First-principles data

Task: estimate the PET-OMat-S (machine-learned potential) result for rhombohedral Y$_3$As$_2$ [R$\bar{3}$m].
Answer: ΔE$_f$ -1.2 eV atom⁻¹

Q: What does DFT (r2SCAN) give for Sn2WMoS8 [P3m1] (remark: doubtful: it includes the strain energy of another functional's geometry)?
A: The ΔE$_f$ is -0.5 eV atom⁻¹.

Task: estimate the DFT (r2SCAN) result for orthorhombic Cu$_2$SiS$_3$ [Cmc2$_1$].
Answer: ΔE$_f$ -0.6 eV atom⁻¹

Q: What does DFT (PBEsol) give for tetragonal SnCu$_2$Au [I$\bar{4}$m2]?
A: The ΔE$_f$ is 0.0 eV atom⁻¹.